DFT results

## Mn2AgSnSe4 (No. 121)
PBEsol results
density of states within about 0.4 eV of the Fermi energy: 0.333 states/eV per atom
largest atomic spin magnetic moment: 3.889 μB

## Ti5Ru6Al (No. 71), neutral titanium-on-ruthenium antisite (next to 2 Al and 6 Ti), 24-atom supercell
r2SCAN results
density of states within about 0.4 eV of the Fermi energy: 0.483 states/eV per atom

## MgMnP (No. 129), silver dopant on a magnesium site, 1-in-8 replacement
r2SCAN results
density of states within about 0.4 eV of the Fermi energy: 0.378 states/eV per atom
spin polarisation of the electronic states near the Fermi level: 22.86 %
total spin moment ms of the cell: 18.35 μB
largest atomic spin magnetic moment: 2.541 μB

## Y6RuRh5 (No. 65)
r2SCAN results
density of states within about 0.4 eV of the Fermi energy: 0.391 states/eV per atom

## ScPdAg (No. 63)
r2SCAN results
density of states within about 0.4 eV of the Fermi energy: 0.457 states/eV per atom

## Zr5Si2As (Fmmm)
HISS results
density of states within about 0.4 eV of the Fermi energy: 0.634 states/eV per atom

## BaLa4 (No. 139), neutral barium-on-lanthanum antisite (next to 12 La), 25-atom supercell
r2SCAN+SOC results
density of states within about 0.4 eV of the Fermi energy: 1.481 states/eV per atom

## RuRhNi2Al4 (No. 123), copper dopant on a ruthenium site, 1-in-4 replacement
TM results
density of states within about 0.4 eV of the Fermi energy: 0.437 states/eV per atom

## WTi3C4 (I4/mmm)
TM results
density of states within about 0.4 eV of the Fermi energy: 0.292 states/eV per atom

## Nb3AlC2N2 (No. 156), neutral niobium vacancy (next to 4 C), 32-atom supercell
OFR2 results
density of states within about 0.4 eV of the Fermi energy: 0.418 states/eV per atom

## Ba2IrCuS4O2 (C2/m)
r2SCAN results
remark: doubtful
density of states within about 0.4 eV of the Fermi energy: 0.637 states/eV per atom

## LaAu2AgAl2 (P-3m1)
HSE06 results
density of states within about 0.4 eV of the Fermi energy: 0.405 states/eV per atom